At the DFT (LDA) level, a neutral nitrogen interstitial defect in tetragonal SrMg8Zn4 (space group I4/mmm, no. 139) (52-atom cell, from the pure elements) (remark: doubtful: it includes the strain energy of another functional's geometry) shows a formation enthalpy of -2.00 eV. According to WC, the orthorhombic YCoAl2 (001) surface (space group Cmcm, no. 63) (10.5 Å film) has an electronic density of states near the Fermi level (within about 0.2 eV) of 0.639 states/eV per atom. According to MS1, the (010) surface of WMo2Ge6 (space group Immm) (16.4 Å film) has a calculated bandgap of 0.00 eV. At the DFT-PBEsol level, an indium atom occupying a palladium lattice site (site 2 of 3) in tetragonal La2Pd4Al3Si (space group P-4m2, no. 115) (1 in 16) shows a substitution energy E_sub of 1.03 eV. According to DFT (LDA), a neutral silicon self-interstitial in monoclinic La6SiP2S3 (space group C2/m, no. 12) (36-atom cell, from the pure elements) (remark: doubtful: it includes the strain energy of another functional's geometry) has a formation enthalpy of 0.95 eV. According to DFT-r2SCAN, tetragonal Ag2Cu3 (space group P4/nmm, no. 129) has a heat of formation of 0.05 eV per atom. At the DFT-PBEsol level, the tetragonal Cs2IrClBr5 (100) surface (space group I4mm, no. 107) (14.7 Å film) shows a vacuum work function of 5.86 eV. At the DFT-PBEsol level, a neutral germanium vacancy (site 2 of 4) in triclinic Sn3Ge2Si2 (space group P1, no. 1) (28-atom cell, from the pure elements) (remark: doubtful: a label or description may not fit the structure that was computed) shows a formation enthalpy of 1.02 eV.